We ran harmonic transition-state theory on RPBE//rev-vdW-DF2 on the dissociation of adsorbed CH₃CH₂OH into CH₃CH₂O* and H* on Ru(0001) bearing 1.3 1,5-cyclooctadiene per nm² (1.59 nm² cell, cod: 1,5-cyclooctadiene) and found that its log10 of the reverse rate constant in s⁻¹ at 300 °C, per site at unit coverages is 3.1.
When the elementary step Ir(1,5-cyclooctadiene)(cyclopentadienyl)* + O* → Ir(cyclo[CCH₂CH₂CHCHCH₂CH₂CH])(cyclopentadienyl)* + OH* over Ir(211) (cod: 1,5-cyclooctadiene) is calculated with harmonic transition-state theory on r2SCAN+rVV10//rev-vdW-DF2 (remark: the same calculation in rev-vdW-DF2 missed its lab check on barriers; the barrier may be far too high, as the path may not begin at the reactant's lowest pose), the log10 of the reverse rate constant in s⁻¹ at 300 °C, per site at unit coverages is -20.3.